First-principles data

| crystal | space group | theory | calculated band gap [eV] | observed |
|---|---|---|---|---|
| InGaAs2 | Pmn2_1 | HSE | 0.7 | Ga0.5In0.5As (alloy, F-43m): band gap 0.81 eV |